(11-20)-oriented TiNbCAs surface in P-3m1, No. 164, film thickness 4.9 Å by r²SCAN -> mean nearest-neighbour distance 2.220 Å, vertical distance between the film's topmost and bottommost nuclei 3.934 Å, smallest interatomic separation 2.052 Å
BaP2O4H4 in Ccce, No. 68, neutral vacant oxygen site, 44-site supercell, all Δμ = 0 relative to the elemental phases by HSE06+D3(BJ) (remark: doubtful: it includes the strain energy of another functional's geometry) -> energy of formation 4.43 eV
MgCo2P2 in I4/mmm, No. 139, palladium-on-cobalt substitution, substituted fraction x = 1/10 by MGGAC -> electronic DOS in a window of about ±0.4 eV centered on the Fermi energy 0.577 states/eV per atom
La5Cu2Bi in I4/mcm, No. 140, yttrium-on-lanthanum substitution (12-fold site), substituted fraction x = 1/20 by r²SCAN (remark: doubtful: the cells may differ in a second way, such as a distortion that only some of them made, so their differences needn't come from the stated change) -> substitutional energy -0.09 eV
Na2HfI6 in R-3, No. 148, two-dimensional crystal, 2-layer-thick film by HSE06+D3 -> calculated lowest direct bandgap 3.434 eV
Nb2VAu2 in I4/mmm, No. 139, neutral niobium-on-gold antisite defect, 25-site supercell, all Δμ = 0 relative to the elemental phases by r²SCAN -> energy of formation 1.08 eV
Ti3Ru2Sn3 in P-62m, No. 189, neutral tin-on-ruthenium antisite defect, 24-site supercell, all Δμ = 0 relative to the elemental phases by HSE (remark: doubtful: it includes the strain energy of another functional's geometry) -> energy of formation 2.17 eV
Mg2Y3Au3In in Cm, Hg substituting for Au (next to 2 In, 4 Mg and 3 Y), 1 in 9 by r²SCAN -> electronic DOS in a window of about ±0.4 eV centered on the Fermi energy 0.591 states/eV per atom
(010)-oriented InSn5 surface in Cmmm, No. 65, film thickness 21.6 Å by r²SCAN (remark: doubtful) -> electronic DOS in a window of about ±0.2 eV centered on the Fermi energy 0.581 states/eV per atom
(010)-oriented ScBi2S4Cl surface in C2/m, No. 12, film thickness 3.9 Å by PET-OMat-S (machine-learned potential) -> surface energy per unit area 0.22 J/m^2
MgAg3Zn3, slab model of the (0001) surface, ≈9-Å-thick layer, indices in the ordered crystal's lattice basis by GGA-PBEsol -> electronic DOS in a window of about ±0.2 eV centered on the Fermi energy 0.403 states/eV per atom
ZrIrAl2 in Cmcm, No. 63 by SevenNet-l3i5 (machine-learned potential) -> mean atomic volume 17.1 Å^3/atom
(110)-oriented Mg5PdCu4 surface in P4/mmm, No. 123, film thickness 6.6 Å by r²SCAN -> work function φ 4.04 eV
(0001)-oriented VRh3 surface in P6_3/mmc, No. 194, film thickness 12.8 Å by r2SCAN+rVV10 -> work function φ 5.15 eV
CuTi2Bi3 in P-4m2, No. 115 by r²SCAN -> unit cell dimension a 3.920 Å, length of lattice vector c 8.467 Å
In2BiSe3S in C2/m, No. 12 by r²SCAN -> density 5.861 g cm⁻³, mean nearest-neighbour distance 2.700 Å, unit cell dimension a 14.31 Å, unit-cell parameter b 8.248 Å, length of lattice vector c 8.343 Å, ∠(a, c) of the conventional cell 125.5 deg